Computed values

adsorbate-free Co(0001), surface Co atom (bonded to 9 Co, and to I of the adsorbate; 0.1 Å above the adsorbate-free surface's top heavy atom; one of 3 alike) beside reacted EtI (split into C2H5 (on Co) and I (on Co)), coverage 1.19 per nm² by RPBE ΔSCF on r2SCAN+rVV10 geometries (remark: its lab check passed, but had no case like this; other products may be lower; about the mean of a spin-split line) -> core-level Co 2p3/2 binding-energy shift (relative to the substrate's own line) -0.19 eV
bare CoSi2(111), ending in a Si-Co-Si trilayer, surface Co atom (bonded to 7 Si, and to Ta of the adsorbate; 0.3 Å below the adsorbate-free surface's top heavy atom) beside intact adsorbed TaCl5, coverage 0.91 per nm² by PBEsol ΔSCF on r2SCAN+rVV10 geometries (remark: its lab check passed, but had no case like this; at best metastable, as a reacted form is lower) -> core-level Co 2p3/2 binding-energy shift (relative to the substrate's own line) 0.17 eV